Calculated properties

Q: What does r²SCAN+rVV10 give for CO adsorbed on fluorinated monoclinic HfO₂(001) with 7.6 bridging F per nm² (molecularly adsorbed at 0.95 per nm²) (remark: one of several forms of this termination; the surface is metastable, as it has a lower form)?
A: The deformation energy of the surface is 0.08 eV, the E_def(adsorbate) is 0.00 eV, the interaction energy between the deformed adsorbate and the deformed surface is -0.71 eV, the ΔE_c,nl on adsorption (nonlocal dispersion term) is -0.14 eV, the ΔZPVE upon adsorption is 0.06 eV and the highest harmonic wavenumber of the adsorbate is 2245 1/cm.

Q: What does r²SCAN+rVV10 give for CHF3 adsorbed on α-cristobalite SiO2(101) with 4.9 single silanols per nm² (coverage 0.61 per nm², intact)?
A: The deformation energy of the surface is 0.08 eV, the E_def(adsorbate) is 0.01 eV, the interaction energy between the deformed adsorbate and the deformed surface is -0.42 eV, the ΔE_c,nl on adsorption (nonlocal dispersion term) is -0.13 eV, the ΔZPVE upon adsorption is 0.02 eV and the highest harmonic wavenumber of the adsorbate is 3151 1/cm.

Q: What does r²SCAN+rVV10 give for NF₂/hydroxylated α-Al₂O₃(0001), bridging OH density 15.3 nm⁻² (molecularly adsorbed at 0.73 per nm²)?
A: The deformation energy of the surface is 0.00 eV, the E_def(adsorbate) is 0.00 eV, the interaction energy between the deformed adsorbate and the deformed surface is -0.25 eV, the ΔE_c,nl on adsorption (nonlocal dispersion term) is -0.13 eV, the ΔZPVE upon adsorption is 0.02 eV and the highest harmonic wavenumber of the adsorbate is 1080 1/cm.

Task: estimate the r²SCAN+rVV10 result for ZnEt2 adsorbed on β-Si3N4(0001) with 6.0 F and 6.0 NH per nm² (coverage 0.67 per nm², intact).
Answer: deformation energy of the surface 0.01 eV, E_def(adsorbate) 0.00 eV, interaction energy between the deformed adsorbate and the deformed surface -0.59 eV and ΔE_c,nl on adsorption (nonlocal dispersion term) -0.38 eV

Q: What does r²SCAN+rVV10 give for Ti(NMe2)4 adsorbed on bare Si(100), with buckled dimers (p(2×2)) (coverage 0.85 per nm², intact) (remark: partly dissociated, with a bond stretched by over 18%)?
A: The deformation energy of the surface is 0.78 eV, the E_def(adsorbate) is 3.15 eV, the interaction energy between the deformed adsorbate and the deformed surface is -7.48 eV and the ΔE_c,nl on adsorption (nonlocal dispersion term) is -0.84 eV.

Q: What does r²SCAN+rVV10 give for acetic acid on the clean TiN(100) surface (molecularly adsorbed at 0.86 per nm²)?
A: The deformation energy of the surface is 0.14 eV, the E_def(adsorbate) is 0.25 eV, the interaction energy between the deformed adsorbate and the deformed surface is -1.60 eV and the ΔE_c,nl on adsorption (nonlocal dispersion term) is -0.26 eV.

Task: estimate the r²SCAN+rVV10 result for acetic acid adsorbed on bare anatase TiO2(101) (molecularly adsorbed at 0.86 per nm²).
Answer: deformation energy of the surface 0.40 eV, E_def(adsorbate) 0.20 eV, interaction energy between the deformed adsorbate and the deformed surface -1.97 eV and ΔE_c,nl on adsorption (nonlocal dispersion term) -0.26 eV